1. Nb3Ru4Cu in I4/mmm: vdW-DF-cx density of states within about 0.2 eV of the Fermi energy 0.364 states/eV per atom
2. orthorhombic Nb₅Mo₃ in Pmm2, #25: GGA-PBEsol density of states within about 0.2 eV of the Fermi energy 0.726 states/eV per atom, Hill-averaged shear modulus G_H 77.98 GPa, E_Hill 208.9 GPa, VRH Poisson's ratio 0.340, polycrystalline longitudinal elastic wave velocity v_l 5.838 km s⁻¹, transverse sound velocity v_t of the polycrystalline aggregate 2.876 km s⁻¹
3. orthorhombic Ta₂VGe₆ in C222, #21: HSE density of states within about 0.2 eV of the Fermi energy 0.353 states/eV per atom
4. tetragonal Zr₂AgIn in P4/mmm, #123: r2SCAN+rVV10 density of states within about 0.2 eV of the Fermi energy 0.768 states/eV per atom, average Fermi velocity 3.649 10⁵ m/s
5. tetragonal ZrZnAl₂ in P4/mmm, #123: r²SCAN density of states within about 0.2 eV of the Fermi energy 0.235 states/eV per atom
6. tetragonal Ti₄ZrC₄ in I4/m, #87: GGA-PBEsol density of states within about 0.2 eV of the Fermi energy 0.301 states/eV per atom, Hill-averaged shear modulus G_H 155.9 GPa, E_Hill 375.8 GPa, elastic stiffness constant C11 433.2 GPa, elastic stiffness constant C12 86.40 GPa, elastic stiffness constant C13 95.46 GPa
7. orthorhombic Pd₄ZnCuAl₂ in Cmmm, #65: GGA-PBEsol density of states within about 0.2 eV of the Fermi energy 0.302 states/eV per atom
8. tetragonal Ti₄RuPd in P4/mmm, #123, -1% biaxial strain in the (001) plane: GGA-PBEsol (remark: doubtful: the average over energy may be far from the value at the Fermi level itself, and can even change the other way) density of states within about 0.2 eV of the Fermi energy 0.680 states/eV per atom
9. orthorhombic Re₅Ga in Cmmm, #65, +1.5% biaxial strain in the (100) plane: MS-PBEl density of states within about 0.2 eV of the Fermi energy 0.981 states/eV per atom
10. tetragonal CaNi₄GeP₂ in P4/mmm, #123: GGA-PBEsol density of states within about 0.2 eV of the Fermi energy 0.597 states/eV per atom, Hill-averaged shear modulus G_H 59.11 GPa, E_Hill 156.1 GPa, elastic stiffness constant C11 245.4 GPa, elastic stiffness constant C12 78.33 GPa, elastic stiffness constant C13 106.0 GPa
11. V5Cu in Cmmm: optB88-vdW density of states within about 0.2 eV of the Fermi energy 1.079 states/eV per atom
12. tetragonal YAsTe in P4/nmm, #129: HSE density of states within about 0.2 eV of the Fermi energy 0.259 states/eV per atom